| Formula | Symmetry | Theory | Remark | Result | lab value |
|---|---|---|---|---|---|
| CsGeBr3 | Ama2 | r²SCAN+rVV10 | - | calculated band gap 3.57 eV | - |
| MoFe₄Li₃O₈ | #12 | r²SCAN+U | the magnetic order is undecided | largest atomic moment 3.97 μB; magnetisation 0.08 T; lead of parallel spins over the best other order -17 meV per magnetic atom | - |
| Mg3P2 | Pn-3m | r²SCANh | - | formation energy -0.64 eV/atom | Mg3P2 (Ia-3): formation enthalpy = -464.6 kJ/mol (298 K, relative to white phosphorus) |
| TiWGeC | P63mc | DFT-r2SCAN | - | formation energy -0.45 eV/atom | - |
| Heusler SnTiRu₂ | #225 | DFT-PBE | - | volume 15.6 Å³/atom | - |
| ScMnLiF₇ | #9 | r²SCAN+U | the magnetic order is undecided | largest atomic moment 3.29 μB; magnetisation 0.39 T; lead of parallel spins over the best other order 0.0 meV per magnetic atom | - |
| AlTlO₂ | #198 | a fit to the RPA's screening (on r²SCAN's bands) | - | inverse range of the screening 1.24 Å⁻¹ | - |
| Ga₅Au₃Y₂ | #115 | DFT-r2SCAN | - | energy above competing phases 46 meV/atom | - |